Computed values

Ra2CuSi2O7 (space group P-421m) by r2SCAN+U => volume 16 Å^3/atom
monoclinic Ba2PbNpO6 (space group C2/m) by r2SCAN => volume 17 Å^3/atom
Li3VO4·6H2O (space group R3) by r2SCAN => volume 9 Å^3/atom
orthorhombic CaAu2In5 (space group Immm) by r2SCAN => volume 24 Å^3/atom
La2NiIrGe4 (space group Amm2) by r2SCAN => volume 20 Å^3/atom
monoclinic ordered CsHg0.5Zn1.5F6 (space group C2/m) by r2SCAN => volume 16 Å^3/atom
CuZnS2 (space group R3m) by r2SCAN => volume 18 Å^3/atom
monoclinic Hf4CoCuAs2 (space group Pm) by r2SCAN => volume 17 Å^3/atom
tetragonal MgVZn6 (space group P4/mmm) by r2SCAN => volume 15 Å^3/atom
monoclinic Ca2CrO3(PO4) (space group Cm) by r2SCAN+U => volume 14 Å^3/atom
monoclinic Rb3Ce2TbS6 (space group C2/m) by r2SCAN+rVV10 => volume 29 Å^3/atom
cubic tricopper silicide (space group Fm-3m) by r2SCAN => volume 12 Å^3/atom